{"formula": "YFBr2", "sg": "Immm", "case": "sheet, 3 layers", "xc": "HSE06+D3", "E_vac − E_VBM [eV]": 8.31}
{"formula": "tetragonal Fe4Rh5Zn", "sg": "P4/mmm, #123", "xc": "HSE06", "total magnetic moment per atom [Bohr magnetons per atom]": 1.88}
{"formula": "monoclinic Ca4Rh2Zn3", "sg": "C2/m, #12", "xc": "PET-OMat-S (machine-learned potential)", "remark": "without LO-TO splitting", "highest Γ-point phonon frequency [cm⁻¹]": 208}
{"formula": "tetragonal Ta3W4", "sg": "I4/mmm, #139", "xc": "EAM (force field)", "single-crystal elastic constant C44 [GPa]": 125.8, "ν_H": 0.308, "polycrystalline longitudinal elastic wave velocity v_l [km s⁻¹]": 4.679, "transverse wave speed c_T in a polycrystalline solid [km s⁻¹]": 2.464, "Θ_D (elastic) [K]": 321.4}